DFT results

Compound, Symmetry, Theory, Minimum Co–Co interatomic distance [angstrom], Closest Fe–Co contact distance [angstrom], Closest Co–Pt contact distance [angstrom], Closest Fe–Pt contact distance [angstrom]
Fe₂Co₅Pt₅, "C2/m, No. 12", r²SCAN, 2.44, 2.47, 2.55, 2.60